DFT results

MgAl2TiO6 in R3, -1.2% uniaxial strain along [0001] | DFT-r2SCAN | computed minimum direct band gap: 3.972 eV